Calculated properties

1. KZnAsTe3 [P21/m, no. 11]: r2SCAN+rVV10 number of electrons in occupied 4p states per As atom 2.9, centre of gravity of the occupied As 4p states with respect to the top of the valence band -3.74 eV, number of electrons in occupied 5s states per Te atom 1.9, centre of gravity of the occupied Te 5s states with respect to the top of the valence band -10.52 eV, number of electrons in occupied 5p states per Te atom 4.6, centre of gravity of the occupied Te 5p states with respect to the top of the valence band -1.96 eV
2. Y6PtTe5 [C2/m]: r2SCAN+rVV10 number of electrons in occupied 5p states per Te atom 4.6, occupied Te 5p band center relative to the Fermi level -4.03 eV
3. Y6CrSb2 [P-62m]: r2SCAN+rVV10 number of electrons in occupied 4d states per Y atom 2.1, occupied Y 4d band center relative to the Fermi level -1.56 eV, number of electrons in occupied 3d states per Cr atom 4.9, occupied Cr 3d band center relative to the Fermi level -1.83 eV, number of electrons in occupied 5s states per Sb atom 1.5, occupied Sb 5s band center relative to the Fermi level -9.84 eV
4. YbMnGe [Pnma, no. 62]: DFT (r2SCAN) number of electrons in occupied 5d states per Yb atom 1.9, occupied Yb 5d band center relative to the Fermi level -3.61 eV, number of electrons in occupied 4f states per Yb atom 13.7, occupied Yb 4f band center relative to the Fermi level -0.30 eV, number of electrons in occupied 3d states per Mn atom 5.5, occupied Mn 3d band center relative to the Fermi level -3.44 eV
5. Ba2Au4SnSb3 [P-4m2, no. 115]: r2SCAN+rVV10 number of electrons in occupied 5p states per Sn atom 3.0, occupied Sn 5p band center relative to the Fermi level -3.07 eV, number of electrons in occupied 5s states per Sb atom 1.8, occupied Sb 5s band center relative to the Fermi level -9.62 eV, number of electrons in occupied 5p states per Sb atom 3.9, occupied Sb 5p band center relative to the Fermi level -3.30 eV
6. Ca3CuAg [P21/m]: DFT (r2SCAN) number of electrons in occupied 3d states per Cu atom 9.9, occupied Cu 3d band center relative to the Fermi level -3.04 eV, number of electrons in occupied 4d states per Ag atom 9.9, occupied Ag 4d band center relative to the Fermi level -5.08 eV
7. Ce2O(PO4)2 [Cmce, no. 64]: DFT (r2SCAN) number of electrons in occupied 2p states per O atom 4.8, centre of gravity of the occupied O 2p states with respect to the top of the valence band -2.23 eV
8. Cs2OsCl2F4 [Fmmm, no. 69]: r2SCAN+rVV10 number of electrons in occupied 2p states per F atom 5.6, centre of gravity of the occupied F 2p states with respect to the top of the valence band -5.47 eV
9. Cs3Rb2NaCl6 [C2/m, no. 12]: r2SCAN+rVV10 number of electrons in occupied 5p states per Cs atom 6.0, centre of gravity of the occupied Cs 5p states with respect to the top of the valence band -5.99 eV, number of electrons in occupied 4p states per Rb atom 6.0, centre of gravity of the occupied Rb 4p states with respect to the top of the valence band -8.17 eV, number of electrons in occupied 3p states per Cl atom 5.8, centre of gravity of the occupied Cl 3p states with respect to the top of the valence band -0.37 eV
10. plutonyl(VI) sulfate [P21/c, no. 14]: r2SCAN+U number of electrons in occupied 6d states per Pu atom 1.5, centre of gravity of the occupied Pu 6d states with respect to the top of the valence band -3.85 eV, number of electrons in occupied 5f states per Pu atom 4.8, centre of gravity of the occupied Pu 5f states with respect to the top of the valence band -1.80 eV, number of electrons in occupied 3p states per S atom 1.2, centre of gravity of the occupied S 3p states with respect to the top of the valence band -5.98 eV
11. YPd12Bi3 [P4/mmm, no. 123]: DFT (r2SCAN) number of electrons in occupied 4d states per Y atom 1.9, occupied Y 4d band center relative to the Fermi level -3.09 eV, number of electrons in occupied 4d states per Pd atom 9.3, occupied Pd 4d band center relative to the Fermi level -2.92 eV, number of electrons in occupied 6s states per Bi atom 1.7, occupied Bi 6s band center relative to the Fermi level -11.52 eV
12. LaAg2GaAl [P4/nmm]: DFT (r2SCAN) number of electrons in occupied 4s states per Ga atom 1.3, occupied Ga 4s band center relative to the Fermi level -6.20 eV, number of electrons in occupied 4p states per Ga atom 2.3, occupied Ga 4p band center relative to the Fermi level -2.56 eV, number of electrons in occupied 3p states per Al atom 2.4, occupied Al 3p band center relative to the Fermi level -2.17 eV
13. Zr2Zn3Al [Fmmm, no. 69]: DFT (r2SCAN) number of electrons in occupied 4d states per Zr atom 3.5, occupied Zr 4d band center relative to the Fermi level -1.74 eV, number of electrons in occupied 3d states per Zn atom 9.9, occupied Zn 3d band center relative to the Fermi level -7.27 eV, number of electrons in occupied 3p states per Al atom 3.0, occupied Al 3p band center relative to the Fermi level -2.56 eV
14. Cs2La2PaS6 [C2/m, no. 12]: r2SCAN+rVV10 number of electrons in occupied 5p states per Cs atom 6.0, centre of gravity of the occupied Cs 5p states with respect to the top of the valence band -9.71 eV, number of electrons in occupied 5d states per La atom 1.7, number of electrons in occupied 4f states per La atom 0.2, centre of gravity of the occupied La 4f states with respect to the top of the valence band -2.82 eV, number of electrons in occupied 6d states per Pa atom 2.3
15. Cs2MgPd3F12 [R-3m]: DFT (r2SCAN) number of electrons in occupied 5p states per Cs atom 6.0, occupied Cs 5p band center relative to the Fermi level -7.26 eV, number of electrons in occupied 4d states per Pd atom 8.0, occupied Pd 4d band center relative to the Fermi level -3.05 eV, number of electrons in occupied 2p states per F atom 5.7, occupied F 2p band center relative to the Fermi level -4.49 eV
16. CeScNi2Ge2 [P-3m1, no. 164]: DFT (r2SCAN) number of electrons in occupied 5d states per Ce atom 2.2, occupied Ce 5d band center relative to the Fermi level -2.30 eV, number of electrons in occupied 4f states per Ce atom 1.1, occupied Ce 4f band center relative to the Fermi level -0.34 eV, number of electrons in occupied 3d states per Sc atom 1.9, occupied Sc 3d band center relative to the Fermi level -2.37 eV
17. Cs2Co2PaO6 [P21/m]: r2SCAN+U number of electrons in occupied 5f states per Pa atom 1.5, centre of gravity of the occupied Pa 5f states with respect to the top of the valence band -2.36 eV, number of electrons in occupied 2p states per O atom 4.9, centre of gravity of the occupied O 2p states with respect to the top of the valence band -2.67 eV
18. Zr3CoIr2Ga2Al [Amm2, no. 38]: DFT (r2SCAN) number of electrons in occupied 4d states per Zr atom 3.0, occupied Zr 4d band center relative to the Fermi level -2.68 eV, number of electrons in occupied 3d states per Co atom 7.9, occupied Co 3d band center relative to the Fermi level -1.82 eV, number of electrons in occupied 5d states per Ir atom 7.9, occupied Ir 5d band center relative to the Fermi level -3.22 eV
19. AgCu2GaTe4 [I-42m, no. 121]: r2SCAN+rVV10 number of electrons in occupied 4p states per Ga atom 1.9, number of electrons in occupied 5s states per Te atom 1.8, occupied Te 5s band center relative to the Fermi level -11.34 eV, number of electrons in occupied 5p states per Te atom 4.5, occupied Te 5p band center relative to the Fermi level -2.79 eV
20. SrCa2Pd7Pt2 [R-3m, no. 166]: DFT (r2SCAN) number of electrons in occupied 4d states per Pd atom 9.4, occupied Pd 4d band center relative to the Fermi level -2.73 eV, number of electrons in occupied 5d states per Pt atom 9.2, occupied Pt 5d band center relative to the Fermi level -2.48 eV
21. Rb2TiTeSeS [C2/m, no. 12]: r2SCAN+rVV10 number of electrons in occupied 4p states per Rb atom 6.0, centre of gravity of the occupied Rb 4p states with respect to the top of the valence band -10.59 eV, number of electrons in occupied 3d states per Ti atom 2.7, centre of gravity of the occupied Ti 3d states with respect to the top of the valence band -1.95 eV, number of electrons in occupied 5s states per Te atom 1.8, centre of gravity of the occupied Te 5s states with respect to the top of the valence band -9.37 eV
22. NpBr3·6H2O [P2/c]: r2SCAN+rVV10 number of electrons in occupied 1s states per H atom 0.4, centre of gravity of the occupied H 1s states with respect to the top of the valence band -9.40 eV, number of electrons in occupied 4p states per Br atom 5.5, centre of gravity of the occupied Br 4p states with respect to the top of the valence band -3.20 eV
23. C4H4N2NiO10V4 [Cmcm]: r2SCAN+rVV10 number of electrons in occupied 2p states per O atom 4.8, centre of gravity of the occupied O 2p states with respect to the top of the valence band -4.65 eV, number of electrons in occupied 2p states per N atom 3.2, centre of gravity of the occupied N 2p states with respect to the top of the valence band -6.26 eV, number of electrons in occupied 1s states per H atom 0.6, centre of gravity of the occupied H 1s states with respect to the top of the valence band -7.66 eV
24. La2Cu3Ga [Imm2, no. 44]: DFT (r2SCAN) number of electrons in occupied 4s states per Ga atom 1.3, occupied Ga 4s band center relative to the Fermi level -6.32 eV, number of electrons in occupied 4p states per Ga atom 2.4, occupied Ga 4p band center relative to the Fermi level -1.91 eV